Computed values

r2SCAN+rVV10 gives C12H14F3NO4SSn [P-1] a mean Bader basin volume (F) of 15.3 Å³.